C₃H₆N₈ in P-1, +2% biaxial strain in the (001) plane; r2SCAN+D4 (remark: doubtful); harmonic average of the effective mass of holes over crystal directions 3.254 mₑ
ordered MnGa₀.₂₅Al₀.₇₅ in Pmmm, spins alternating (100) planes; MVS; density of states N(E) averaged over approximately EF ± 0.4 eV 0.434 states/eV per atom; maximum site-projected spin moment 3.354 Bohr magnetons
C2H6Se6 in P21/c; HSE06+D3; cell volume per atom 20.6 A^3/atom
NOIF₄ in I4cm, at 1 GPa; DD-PBE0; theoretical band gap Eg 2.45 eV
W-Ru compound WRu in Pm-3m, on the lattice of TiRu; HSE06; theoretical band gap Eg 0.00 eV [measured: unstrained WRu (phase not stated): band gap = 0 eV (a metal, no gap)]
AuAlS₂ (gold aluminum sulfide) in I-42d; PET-OMAD-S (machine-learned potential); cell volume per atom 20.5 A^3/atom
Cr-Pt-Au compound CrPt₆Au in P4/mmm, spins alternating (110) planes; PBEsol (remark: doubtful); energy relative to the FM-initialized state 4.85 meV per Cr atom
Co-Al compound Co₅Al₄ in I4/mmm; PBEsol; net spin moment 0.29 Bohr magnetons per atom
ordered GaTe₀.₅Se₀.₅ in P-3m1; PET-OMAD-S+D3(BJ) (machine-learned potential); cell volume per atom 25.4 A^3/atom
ordered Mg₀.₂₅Hg₀.₇₅S in R3m, -1% uniaxial strain along [1-100]; HSE06; theoretical minimum vertical band gap 0.953 eV; strain energy Es 0.416 meV atom⁻¹; tension-positive uniaxial stress -0.508 GPa
Fe-Au-In compound FeAu₂In in Pmmm, -1.5% uniaxial strain along [100]; PET-OMat-S (machine-learned potential); cell volume per atom 17.5 A^3/atom
WPtNi₂Ge₂ (tungsten platinum nickel germanide) in P4mm; PBEsol; density of states N(E) averaged over approximately EF ± 0.2 eV 0.700 states/eV per atom
thortveitite-type Sc₂Ge₂O₇; PBEsol; electron effective mass 0.59 mₑ
As4GeS8 in F-43m, at 4.5 GPa; PBEsol; E_onset (α = 10 μm⁻¹) 1.544 eV; reflectivity at 589 nm 38.73 %; 589 nm refractive index 4.223; extinction coefficient k at 589 nm 0.535; 193 nm refractive index 1.344; extinction coefficient k at 193 nm 2.312
CAl₄Cl₆O in R3m, at 1 GPa; DD-RSH-CAM; theoretical minimum vertical band gap 4.479 eV
Y-Ag-Cu-Pb compound YAgCuPb in F-43m; PET-OMat-S (machine-learned potential); formation energy per atom -0.22 eV/atom
CaZrPI in R3m; r2SCAN; mass density 4.678 g/cc; mean NN distance 2.796 Å; lattice parameter a 4.020 Å; c-axis lattice parameter 22.01 Å; average of the 3 shortest interatomic distances from the Ca site 2.779 Å
Al₃Sc₂In₂N₇ (aluminum scandium indium nitride) in I4/mmm, +0.75% biaxial strain in the (001) plane; PET-OMAD-S (machine-learned potential); strain energy Es 1.335 meV atom⁻¹; ⟨σ∥⟩ (tension positive) 2.650 GPa
In₂BSbAs₂ in Imm2; SevenNet-l3i5 (machine-learned potential); Voigt–Reuss–Hill shear modulus 14.56 GPa; VRH Young's modulus 39.72 GPa; Poisson's ratio from the Hill-averaged bulk and shear moduli 0.363; empirical-model Hv 2.199 GPa; longitudinal wave velocity of the polycrystalline aggregate 3.513 km/s; shear sound speed (polycrystalline) 1.627 km/s
Cd₂SnS₃ (cadmium tin sulfide) in Immm; r2SCAN; cell volume per atom 21.7 A^3/atom
Ir-Fe compound IrFe₅ in C2/m; optB88-vdW; theoretical band gap Eg 0.00 eV
Bi₃SbS₃ in P2₁/m, -1% biaxial strain in the (100) plane; LDA; harmonic average of the effective mass of holes over crystal directions 0.477 mₑ
D019 Fe₃Ga, spins up-up-down; HSE06; density of states N(E) averaged over approximately EF ± 0.2 eV 0.398 states/eV per atom; near-EF spin polarization -11.22 %; maximum site-projected spin moment 2.819 Bohr magnetons [measured: Fe3Ga (Fm-3m): ordered moment = 1.5 μB (for Fe, 298 K, site A)]
Co5Ni2Ge4 in P3m1; PBEsol; net spin moment 0.22 Bohr magnetons per atom
Fe2Co9Pd in P3m1; PBEsol (remark: doubtful); density of states N(E) averaged over approximately EF ± 0.4 eV 1.098 states/eV per atom; near-EF spin polarization -40.79 %
Al₄Te₂SeS in R3m; PET-OMAD-S+D3(BJ) (machine-learned potential); formation energy per atom -0.43 eV/atom
Cu₂Sc₄AsPSe₄ in C222; PBEsol (remark: doubtful); electron effective mass 1.13 mₑ
HfPd₂NiGe₂ (hafnium palladium nickel germanide) in P-4m2; SevenNet-l3i5 (machine-learned potential); cell volume per atom 15.9 A^3/atom
GaB₃N₂P₂, 2D form, +2% uniaxial strain in its plane, at right angles to a shortest lattice vector, other dimensions held; HSE06; theoretical band gap Eg 2.59 eV
Pt-Ag compound Pt₃Ag₅ in Cmmm, +2.25% shear strain between [100] and [010]; r2SCAN+SOC; density of states N(E) averaged over approximately EF ± 0.2 eV 0.465 states/eV per atom
GaGe (gallium germanide) in F-43m, on the lattice of SnGe; PBEsol; density of states N(E) averaged over approximately EF ± 0.2 eV 0.718 states/eV per atom; Fermi velocity averaged over the Fermi surface 6.273 10⁵ m/s; Voigt–Reuss–Hill shear modulus 6.87 GPa; VRH Young's modulus 18.32 GPa; C11 23.04 GPa; C12 15.92 GPa
HfZrW₂Si₄ (hafnium zirconium tungsten silicide) in Pmmm; PBEsol; density of states N(E) averaged over approximately EF ± 0.2 eV 0.559 states/eV per atom